Computed values

* Y₈Ge₃I₈ in R3̄m: r2SCAN+rVV10 calculated energy band gap 0.00 eV
* RbAgSe in P6₃/mmc: DFT-PBE ΔHf -0.69 eV atom⁻¹
* SrAgSeF in P4/nmm: hybrid DFT (HSE06) calculated energy band gap 2.02 eV
* bandylite (CuH₄BO₄Cl): r2SCAN+rVV10 volumetric mass density 2.84 g cm⁻³, energy above the convex hull of competing phases -1 meV/atom, cohesive energy (E_coh) 4.33 eV atom⁻¹; vs lab value: density 2.8 g/cm³ (bandylite)
* Na₂PtPb in P6₃/mmc: DFT-PBEsol net spin moment 0.00 Bohr magnetons per atom
* GdU₂SbO₄ in P4/mmm: DFT (r2SCAN) largest site-resolved magnetic moment 6.88 μB, net magnetization 0.00 T, energy gain of the FM state over the most stable alternative spin configuration -10 meV per magnetic atom
* Si₂B₁₁O₁₀S₇ in P3: r2SCAN+rVV10 ΔHf -1.66 eV atom⁻¹
* Ca₃GaP₃ in Pnma: hybrid DFT (HSE06) calculated energy band gap 1.27 eV
* TlMoCl4 in C2/c: r2SCAN+rVV10 calculated energy band gap 2.05 eV
* SrCa₃FeO₅ in P2/m: r2SCAN+U net spin moment 0.00 Bohr magnetons per atom
* Be2ReO5F in P-1: r2SCAN+rVV10 V/N 12.3 Å^3/atom
* Lu₃Y₂P₄ in P3̄m1: DFT-PBE V/N 23.5 Å^3/atom
* Th₃SnGe in Cmmm: DFT (r2SCAN) volumetric mass density 10.29 g cm⁻³, energy above the convex hull of competing phases 9 meV/atom, cohesive energy (E_coh) 5.66 eV atom⁻¹, DOS at the Fermi level 0.81 per eV per atom
* LiMn₂CuAs₂ in P4̄m2: DFT (r2SCAN) V/N 17.0 Å^3/atom
* Ag2Cu7O8 in Pmmm: DFT (r2SCAN) calculated energy band gap 0.10 eV
* SrCoPH in P4/nmm: DFT (r2SCAN) volumetric mass density 4.66 g cm⁻³, energy above the convex hull of competing phases -9 meV/atom, cohesive energy (E_coh) 3.86 eV atom⁻¹, DOS at the Fermi level 0.23 per eV per atom